First-principles data

According to HSE06, the F_{O}-Ti_{Hf} complex in monoclinic HfO₂ (space group P2₁/c) (charge 0, spin 1/2, on the O site with 3 Hf at a mean 2.08 Å, about C1 symmetry, nucleus: O with 1 Ti at 2.10 Å and 3 Hf at 2.13 to 2.23 Å, 2.1 Å from the atom with the most spin) has a principal ¹⁷O hyperfine value (smallest in size) of -1.58 MHz, a principal ¹⁷O hyperfine value (middle in size) of 4.32 MHz, a principal ¹⁷O hyperfine value (largest in size) of 5.15 MHz and a core-polarization part of the isotropic ¹⁷O hyperfine coupling of 0.58 MHz.